DFT results

Calculations on an O atom (neighbours Ga at 1.83 Å (which has 4 O), In at 2.09 Å (5 O), In at 2.19 Å (5 O)) in low-density amorphous InGaZnO4 (5.24 g/cm³) (defect-free, quenched sample 4, 1 eV broadening, energy scale calibrated to ZnO's measured peak) with r2SCAN with half a core hole (remark: not checked against measurements; a learned potential made the glass) yield an O K-edge absorption intensity at the top of peak 1 of 5 (as a cross section) of 1.06 Mb, an O K-edge absorption cross section at the 2nd of 5 peaks of 0.94 Mb, an O K-edge absorption cross section at the 3rd of 5 peaks of 0.66 Mb, an O K-edge absorption cross section at the 4th of 5 peaks of 0.62 Mb and an O K-edge absorption cross section at the 5th of 5 peaks of 0.49 Mb.